Computed values

SnHfSe3 (P-1), Bi substituting for Hf, 1 in 6 by r²SCAN+rVV10 => calculated electronic gap between occupied and empty levels 0.000 eV